the reaction Al(Me-amd)(C2H5)2* → Al(C2H5)2* + Me-amd* on Al/Ni-terminated NiAl(110) (Me-amd: N,N'-dimethylacetamidinate) was studied in optB88-vdW//rev-vdW-DF2 (remark: the same calculation in rev-vdW-DF2 missed its lab check), where its activation energy from the adsorbed reactant equals 0.40 eV and its apparent activation energy relative to the gas-phase reactant equals -1.16 eV.
the reaction SiHCl2* → SiCl2* + H* on Si-terminated hexagonal MoSi2(10-11) was studied in rev-vdW-DF2 (remark: this method missed its lab check; the saddle is mainly another motion than the bond's breaking), where its activation energy from the adsorbed reactant equals 0.00 eV.